Computed values

According to HISS, S on O's site in monoclinic HfO2 (P21/c) (on the O site with 3 Hf neighbours at a mean 2.08 Å, net spin 1 μB at charge +5 and 0 μB at charge +4) (remark: it has rearranged away from the named sites; one charge is never the lowest (negative U); the same atoms are lower as another defect; an unsure charge correction; the host also self-traps holes; such barriers missed their lab check, and real ones can be far lower) has a hole capture barrier Eb (classical, CCD, initial charge state q = +4) of 0.12 eV and a non-radiative hole-capture barrier by Marcus theory, starting from charge state +4 of 0.09 eV.